With HSE06, we obtain for CmS2 (space group P2_1/m) a largest on-site spin moment of 6.769 μB.
With PBEsol, we obtain for Cu4Ru5Nb3 (space group Pmmm) a formation enthalpy of -0.09 eV per atom.
Calculations on TaCuSi (space group P63/mmc) (on the lattice of HfCuSi) with r2SCAN yield an electronic density of states near the Fermi level (within about 0.2 eV) of 0.354 states/eV per atom, a G_VRH of 65.35 GPa, a VRH-averaged elastic modulus E of 169.3 GPa, an elastic stiffness coefficient c11 of 232.2 GPa, an elastic stiffness coefficient c12 of 94.36 GPa and an elastic stiffness coefficient c13 of 109.3 GPa.
Calculations on GaSb (space group Cmcm) with PBEsol yield a bulk modulus B0 of 59 GPa. When GaSb (zincblende, F-43m) is measured, the bulk modulus is 57 GPa.
With optB88-vdW, we obtain for SrPtI6 (space group R-3m) (remark: doubtful: it includes the strain energy of another functional's geometry) a formation enthalpy of -1.03 eV per atom.
Calculations on PtTaSe3Te (space group Cm) with MS-B86bl yield an electronic density of states near the Fermi level (within about 0.2 eV) of 0.541 states/eV per atom.
With r²SCAN0, we obtain for CH3Cl3Sn (space group Pnma) (under 1 GPa) a calculated energy gap of 6.25 eV.
With HISS, we obtain for TiWPb2O6 (space group C2/m) a volume of 12.3 Å^3/atom.
With PBEsol+DMFT, we obtain for Sn3Fe3Mn2 (space group Pmmm) a largest local d moment surviving at long times in the paramagnet of 3.351 μB and a largest unscreened (instantaneous) d-shell local moment of 3.534 μB.
Calculations on ZrTe2 (space group P6_3mc) with HSE06+D3(BJ) yield an electronic density of states near the Fermi level (within about 0.2 eV) of 0.247 states/eV per atom, a G_VRH of 23.82 GPa, a VRH-averaged elastic modulus E of 58.20 GPa, an elastic stiffness coefficient c11 of 76.77 GPa, an elastic stiffness coefficient c12 of 14.83 GPa and an elastic stiffness coefficient c13 of 16.49 GPa.
Calculations on AgPd3Sc2 (space group P4mm) with HLE17 yield an electronic density of states near the Fermi level (within about 0.2 eV) of 0.595 states/eV per atom.
Calculations on RuKO3 (space group Pm-3m) with optB86b-vdW yield an electronic density of states near the Fermi level (within about 0.4 eV) of 0.763 states/eV per atom.